Simulation summary

Crystal; Space group; Functional; Remark; Highest phonon wavenumber at q = 0 (without LO–TO splitting) [cm^-1]
SrSc2HfO6; P-3m1; PET-OMAD-S (machine-learned potential); without LO-TO splitting; 804
SbTe; I4/mmm; r²SCAN; without LO-TO splitting; 138